First-principles data

- ZrCuGe (Pnma), (001) surface, ending in Cu over Ge: r2SCAN perpendicular relaxation of the outermost copper atoms away from the slab's central plane -0.07 angstrom
- CuAu3 (Pm-3m), (111) surface, ending in CuAu3 over CuAu3: r2SCAN perpendicular relaxation of the outermost copper atoms away from the slab's central plane -0.14 angstrom, perpendicular relaxation of the outermost gold atoms away from the slab's central plane 0.04 angstrom
- TaW3 (Fm-3m), (100) surface, ending in half a plane of W over TaW: r2SCAN perpendicular relaxation of the outermost tungsten atoms away from the slab's central plane -0.26 angstrom
- CaPt4Au(100) surface (F-43m, no. 216), top layer half a layer of Ca, then 2 Pt: r2SCAN perpendicular relaxation of the outermost calcium atoms away from the slab's central plane -0.21 angstrom
- SrGa2As2(101) surface (P2/m, no. 10), top layer Sr, then Ga: r2SCAN perpendicular relaxation of the outermost strontium atoms away from the slab's central plane -0.16 angstrom
- LaTe2 (P4/nmm), (100) surface, ending in half a plane of LaTe2 over LaTe2: r2SCAN+rVV10 perpendicular relaxation of the outermost lanthanum atoms away from the slab's central plane -0.42 angstrom
- L10-ordered MnGa(100) surface, top layer half a layer of Ga, then Mn: r2SCAN perpendicular relaxation of the outermost gallium atoms away from the slab's central plane -0.01 angstrom
- PrRhGe3(100) surface (I4mm, no. 107), top layer PrRhGe3, then PrRhGe3: r2SCAN perpendicular relaxation of the outermost praseodymium atoms away from the slab's central plane -0.24 angstrom, perpendicular relaxation of the outermost germanium atoms away from the slab's central plane 0.09 angstrom, perpendicular relaxation of the outermost rhodium atoms away from the slab's central plane -0.14 angstrom
- Cs(C2HO4)(C2H2O4)·2H2O(10-1) surface (P-1, no. 2), top layer half a layer of H, then O, half a layer of H and Cs: r2SCAN+rVV10 perpendicular relaxation of the outermost hydrogen atoms away from the slab's central plane 0.15 angstrom
- Sr2RhF7(102) surface (P21/c, no. 14), top layer F, then 4 F and SrRh: r2SCAN perpendicular relaxation of the outermost fluorine atoms away from the slab's central plane -0.43 angstrom
- layered perovskite strontium pyroniobate(010) surface (Cmc21, no. 36), top layer O, then Sr, O and Nb: r2SCAN perpendicular relaxation of the outermost oxygen atoms away from the slab's central plane -0.07 angstrom
- HoBi2O4Br(001) surface (P4/mmm, no. 123), top layer half a layer of Br, then Bi: r2SCAN perpendicular relaxation of the outermost bromine atoms away from the slab's central plane -0.27 angstrom
- D019 Fe3Sn (P63/mmc), (0001) surface, ending in Fe3Sn over Fe3Sn: r2SCAN perpendicular relaxation of the outermost iron atoms away from the slab's central plane -0.10 angstrom, perpendicular relaxation of the outermost tin atoms away from the slab's central plane 0.34 angstrom
- DyCoSn(101) surface (Pnma, no. 62), top layer DySn, then Dy: r2SCAN perpendicular relaxation of the outermost tin atoms away from the slab's central plane 0.03 angstrom, perpendicular relaxation of the outermost dysprosium atoms away from the slab's central plane -0.14 angstrom
- CaMoF6(0001) surface (R-3, no. 148), top layer half a layer of Ca, then 3 F: r2SCAN+U perpendicular relaxation of the outermost calcium atoms away from the slab's central plane -2.19 angstrom
- chromium(V) fluoride (CrF5) (Pbcm, no. 57), (110) face, top layer F, then 2 F: r2SCAN+U+rVV10 perpendicular relaxation of the outermost fluorine atoms away from the slab's central plane 0.01 angstrom
- ullmannite-type PdSbS(210) surface, top layer S (out of Sb2S2), then half a layer of Pd, Sb2S (out of Sb2S2) and Pd: r2SCAN perpendicular relaxation of the outermost sulfur atoms away from the slab's central plane -0.09 angstrom
- monoclinic AlNbO4 (C2/m), (010) surface, ending in AlNbO4 over AlNbO4: r2SCAN perpendicular relaxation of the outermost aluminum atoms away from the slab's central plane -0.19 angstrom, perpendicular relaxation of the outermost niobium atoms away from the slab's central plane 0.04 angstrom
- ReFeP(100) surface (Pnma, no. 62), top layer P, then Fe: r2SCAN perpendicular relaxation of the outermost phosphorus atoms away from the slab's central plane -0.17 angstrom
- BaSrTiSe4(001) surface (P21/m, no. 11), top layer Ba, then Se: r2SCAN+rVV10 perpendicular relaxation of the outermost barium atoms away from the slab's central plane -0.31 angstrom
- Bi2TiO5 (Cmc21), (100) surface, ending in O over Bi, O and TiO: r2SCAN perpendicular relaxation of the outermost oxygen atoms away from the slab's central plane -0.19 angstrom
- Ba2PtZn2(20-1) surface (C2/m, no. 12), top layer Zn, then Ba: r2SCAN perpendicular relaxation of the outermost zinc atoms away from the slab's central plane -0.15 angstrom
- C15 Laves phase BaPd2(100) surface, top layer half a layer of Ba, then 2 Pd: r2SCAN perpendicular relaxation of the outermost barium atoms away from the slab's central plane -0.12 angstrom
- MoCr2C(100) surface (Cmcm, no. 63), top layer MoCr2C, then MoCr2C: r2SCAN perpendicular relaxation of the outermost molybdenum atoms away from the slab's central plane -0.10 angstrom, perpendicular relaxation of the outermost chromium atoms away from the slab's central plane -0.05 angstrom, perpendicular relaxation of the outermost carbon atoms away from the slab's central plane -0.03 angstrom